Calculated properties

Crystal  System  Method  Remark  Log10 of the reaction probability per collision from the gas (300 °C, if the layer doesn't block it)
the reaction (CH3)3CNH2* → CH3C(CH2)(CH3)NH2* + H* on Ru(0001) precovered with 11.8 F per nm²  1.02 nm² cell  harmonic transition-state theory on rev-vdW-DF2  this method missed its lab check on clean surfaces' barriers; the barrier may be too high, as the path starts above the reactants' lowest state; any barrier to entering the layer is left out; may be too fast, as any rise to the separated fragments isn't counted  -1.0